First-principles data

Within DFT-r2SCAN, Cl bound to the Nb vacancy in columbium carbide [Fm-3m, cubic] (Cl next to 5 Nb and 9 C, host C displaced off the lattice sites) is found to have a shortest Cl-Nb distance of 2.51 Å, a shortest Cl-C distance of 2.79 Å, a distance of Cl from the nearest ideal C site (a vacated one) of 0.14 Å and a distance of Cl from the nearest vacated Nb site of 2.1 Å.